Calculated properties

MACE-MPA-0 (machine-learned potential) gives a neutral silicon monovacancy (VSi) in YNi2SiP (I4mm, #107) (25-atom cell, μ_i = μ_i(pure element)) an E_form of 2.35 eV.
PET-OMat-S (machine-learned potential) predicts that a neutral gallium monovacancy (VGa) (site 5 of 6) in ordered GaP0.5Sb0.5 (P1, #1) (24-atom cell, μ_i = μ_i(pure element)) has an E_form of 2.35 eV.
PBEsol predicts that a neutral Re vacancy in Rb2ReFCl5 (I4mm) (36-atom cell, from the pure elements) (remark: doubtful: the cell's symmetry or starting geometry may have kept it from a lower structure) has an E_form of 5.58 eV.
r2SCAN predicts that a neutral P-on-As antisite in InAl3P3As (C2) (48-atom cell, from the pure elements) has an E_form of -0.27 eV.
r2SCAN predicts that neutral antisite palladium on the arsenic sublattice (PdAs) in BaLaPd2As2 (P-3m1, #164) (24-atom cell, μ_i = μ_i(pure element)) has an E_form of 2.27 eV.
vdW-DF-C09 predicts that a neutral lead monovacancy (VPb) in Zr5Pb3 (P6_3/mcm, #193) (supercell size: 32 atoms, chemical potential limit: Pb-rich) (remark: doubtful: it includes the strain energy of another functional's geometry) has an E_form of 3.50 eV.
r2SCAN predicts that a neutral nitrogen monovacancy (VN) (site 5 of 5) in Ga4Al3N5P2 (Cm, #8) (28-atom cell, μ_i = μ_i(pure element)) has an E_form of 3.55 eV.
r2SCAN predicts that a neutral titanium monovacancy (VTi) (14-fold site) in Ti6NiAl2 (P-62m, #189) (27-atom cell, μ_i = μ_i(pure element)) has an E_form of 3.02 eV.
r²SCAN+rVV10 gives a neutral scandium monovacancy (VSc) (site 1 of 4) in Sc8N5 (R-3m, #166) (supercell size: 52 atoms, chemical potential limit: Sc-rich) an E_form of 3.74 eV.
SevenNet-l3i5 (machine-learned potential) gives the neutral platinum self-interstitial (Pt_i) in Y4PtGa3 (P1, #1) (32-atom cell, μ_i = μ_i(pure element)) an E_form of -0.10 eV.
PBEsol predicts that a neutral S vacancy (site 1 of 3) in Zn6S5Se (C222) (24-atom cell, from the pure elements) has an E_form of 3.78 eV.
r2SCAN gives neutral antisite tin on the antimony sublattice (SnSb) in AuSnSb (P3m1, #156) (27-atom cell, μ_i = μ_i(pure element)) an E_form of -0.05 eV.